Simulation summary

Calculations on hexagonal Ti₃V₂P₃ in P6₃/mcm with DFT (r2SCAN) yield a plasma frequency of 2.52 eV, an RMS Fermi velocity of 2.16 ×10⁵ m/s, a ρ·λ of 19.5 ×10⁻¹⁶ Ω m², a min. plasma freq. of 2.14 eV, a ħω_p (max) of 3.16 eV and a resistivity scaling figure of merit ρλ for the best axis of 13.1 ×10⁻¹⁶ Ω m². With r2SCAN+U, we obtain for Li6NiBr8 in Fm-3m a magnetization M of 0.0 μB/atom. Calculations on rhombohedral PbTa₄O₁₁ in R32 with DFT (r2SCAN) yield a shear modulus of 43.4 GPa, an elastic modulus of 121 GPa, a Poisson's ratio of 0.39, a ρ of 8.84 g/cm^3, a bulk modulus (K) of 183 GPa and an elastic anisotropy (universal index) of 12. Calculations on C28H26N4S4 in P-1 with r2SCAN+rVV10 yield an electron band mass of 18.00 m_0.